Calculated properties

Compound & Space group & System & Method & Result \\
\hline
GeSi2 & C2/m & -1.5% biaxial strain in the (001) plane & DFT-PBEsol & distance from Ge to its farthest first-shell neighbor 2.408 Å; out-of-plane strain normal to (001) 0.712 % \\
ordered Ge$_{0.3125}$Si$_{0.6875}$ & Pm & -1% isotropic strain within the (001) plane & DFT-r2SCAN & distance from Ge to its farthest first-shell neighbor 2.409 Å; out-of-plane strain normal to (001) 0.374 % \\
GeSi$_2$O$_6$ & C2 & -2.4% isotropic strain within the (001) plane & DFT-PBEsol & distance from Ge to its farthest first-shell neighbor 1.743 Å; out-of-plane strain normal to (001) 0.864 % \\
Sn2GeSe6 & C2/m & -2.4% biaxial strain in the (001) plane & PBE+D3(BJ) & distance from Ge to its farthest first-shell neighbor 2.609 Å; out-of-plane strain normal to (001) 1.897 % \\
Ta10Ge5Si & Fmm2 & +1.2% biaxial strain in the (001) plane & DFT-PBEsol & distance from Ge to its farthest first-shell neighbor 3.020 Å; out-of-plane strain normal to (001) -0.888 % \\
HfSnGe$_4$Si$_2$O$_{16}$ & Cm & -1% isotropic strain within the (100) plane & DFT-r2SCAN & distance from Ge to its farthest first-shell neighbor 1.921 Å; out-of-plane strain normal to (100) 0.763 % \\
Mg$_{10}$GeBi & C2 & at 4.5 GPa & DFT-PBE & distance from Ge to its farthest first-shell neighbor 3.127 Å; volume strain ε$_V$ -8.984 % \\
MnP-type nickel germanide & - & - & DFT-PBE & distance from Ge to its farthest first-shell neighbor 2.522 Å \\
GeSiN2O & Cm & -0.5% biaxial strain in the (001) plane & DFT-PBEsol & distance from Ge to its farthest first-shell neighbor 1.835 Å; out-of-plane strain normal to (001) 0.132 % \\
Zn$_2$GeSiN$_4$ & Pc & +2.25% isotropic strain within the (001) plane & DFT-PBEsol & distance from Ge to its farthest first-shell neighbor 1.891 Å; out-of-plane strain normal to (001) -1.442 % \\
SnGeSiN$_4$ & Pm & +0.5% strain applied along the [100] axis & DFT-PBEsol & distance from Ge to its farthest first-shell neighbor 1.886 Å; average strain perpendicular to the loading direction -0.131 % \\
W$_3$Ge$_2$Si$_4$ & Cm & +2.25% isotropic strain within the (001) plane & DFT-r2SCAN & distance from Ge to its farthest first-shell neighbor 2.740 Å; out-of-plane strain normal to (001) -1.000 % \\
NbTi$_3$Si$_2$Ge$_2$ & Pm & +3% isotropic strain within the (001) plane & DFT-PBE & distance from Ge to its farthest first-shell neighbor 3.015 Å; out-of-plane strain normal to (001) -2.895 % \\
HfNiGe$_2$Si$_2$ & F222 & at 4.5 GPa & DFT-PBE & distance from Ge to its farthest first-shell neighbor 2.821 Å; volume strain ε$_V$ -3.576 % \\
CoPt3Ge4 & Pm & +0.75% biaxial strain in the (001) plane & DFT-PBE & distance from Ge to its farthest first-shell neighbor 2.927 Å; out-of-plane strain normal to (001) -0.780 % \\
thortveitite-type In2Ge2O7 & C2/m & +2.4% biaxial strain in the (010) plane & DFT-PBE & distance from Ge to its farthest first-shell neighbor 1.788 Å; out-of-plane strain normal to (010) -2.829 % \\
Mg2SnGeO4 & Cm & -1% uniaxial strain along [100] & rev-vdW-DF2 & distance from Ge to its farthest first-shell neighbor 2.268 Å; average strain perpendicular to the loading direction 0.316 % \\
RuNiGeSi & Pmn21 & -2% uniaxial strain along [100] & DFT-r2SCAN & distance from Ge to its farthest first-shell neighbor 2.703 Å; average strain perpendicular to the loading direction 0.517 % \\
ordered Ge$_{2.5}$Si$_{0.5}$N$_4$ & Pm & -1% strain applied along the [001] axis & DFT-PBE & distance from Ge to its farthest first-shell neighbor 1.883 Å; average strain perpendicular to the loading direction 0.288 % \\
ordered PtGe$_{0.125}$Si$_{0.875}$ & Pm & -3% strain applied along the [001] axis & DFT-PBEsol & distance from Ge to its farthest first-shell neighbor 2.875 Å; average strain perpendicular to the loading direction 1.015 % \\
ZrGe3O8 & C222 & - & DFT-PBE & distance from Ge to its farthest first-shell neighbor 2.006 Å \\
Ge$_4$S$_2$SeTe & Pm & -1% isotropic strain within the (001) plane & rev-vdW-DF2 & distance from Ge to its farthest first-shell neighbor 2.809 Å; out-of-plane strain normal to (001) 0.437 % \\
SnPbGe2Si16 & Pm & +1.5% biaxial strain in the (001) plane & DFT-PBE & distance from Ge to its farthest first-shell neighbor 2.458 Å; out-of-plane strain normal to (001) -0.555 % \\
CoCuGe$_2$ & Pmn2$_1$ & +0.5% isotropic strain within the (100) plane & DFT-PBEsol & distance from Ge to its farthest first-shell neighbor 2.837 Å; out-of-plane strain normal to (100) -0.647 % \\